Computed values

Task: estimate the r²SCAN result for the (112) facet of AgAl2 (I4/mcm).
Answer: work function φ 4.26 eV

Task: estimate the r²SCAN result for a Cl interstitial defect in Ti5VC6 (C2/m) (remark: with one C atom pushed out of its site, with the framework broken).
Answer: binding energy of a single interstitial Cl atom -3.42 eV